DFT results

Formula; Symmetry; System; Method; Remark; Result
FeCoNi3; No. 63; -; PET-OMat-S (machine-learned potential); -; lowest optical phonon at the zone centre (negative if imaginary) 129.6 cm⁻¹
CuC2N3 (copper(I) dicyanamide); No. 63; -; HSE06+D3; -; longest distance from Cu to its first shell of neighbours 1.809 Å
C5H6N2S5; No. 2; -; OFR2; doubtful: it includes the strain energy of another functional's geometry; formation energy -0.01 eV per atom
Ru2Co2Ni; No. 107; -; PBEsol; without LO-TO splitting; highest zone-center phonon 247 cm⁻¹
ZrNiSi3; No. 65; -; r2SCAN+rVV10; -; formation energy -0.65 eV per atom
C13H10N4O5; No. 5; at 1.5 GPa; rVV10; doubtful; hole mass (harmonic mean over directions) 2.638 m_e
palmierite-type Ba3Nb2O8; -; -; MS1; -; calculated band gap 5.24 eV
SrCaSn2O6; No. 31; -; rigid-ion Morse (force field); -; "shear modulus (Hill average) 87.64 GPa; Young's modulus (Hill average) 221.3 GPa; Poisson's ratio (Hill average) 0.263; longitudinal speed of sound in a polycrystal 6.761 km/s; transverse speed of sound in a polycrystal 3.835 km/s; elastic Debye temperature 542.0 K"